Calculated properties

DFT (r2SCAN) predicts that Zr2GaC (10-14) (space group R-3m, rhombohedral) (outermost layer Zr, subsurface GaC) has a workfunction of 3.51 eV. DFT (r2SCAN) predicts that Ca6Al2O (20-1) (space group C2/m, monoclinic) (outermost layer 2 Ca, subsurface Al) has a workfunction of 3.52 eV. DFT (r2SCAN) predicts that antiperovskite Mn3PdN (100) (space group Pm-3m, cubic) (outermost layer MnPd, subsurface Mn2N) has a workfunction of 4.34 eV. DFT (r2SCAN) gives Fe3N2 (010) (space group Pbcm, orthorhombic) (outermost layer half a layer of N, subsurface Fe2N) a workfunction of 4.84 eV. DFT (r2SCAN) gives Gd2Ir3Al9 (001) (space group Cmcm, orthorhombic) (outermost layer Gd2Al3, subsurface 2 Al) a workfunction of 3.73 eV. DFT (r2SCAN) gives Hf2Si (100) (space group I4/mcm, tetragonal) (outermost layer Hf, subsurface Si) a workfunction of 2.91 eV. DFT (r2SCAN) predicts that Ti2ON (100) (space group P4/mmm, tetragonal) (outermost layer half a layer of TiO, subsurface TiN) has a workfunction of 3.15 eV. DFT (r2SCAN) gives SrMg2PtAu (103) (space group I4mm, tetragonal) (outermost layer Mg, subsurface Pt) a workfunction of 3.32 eV.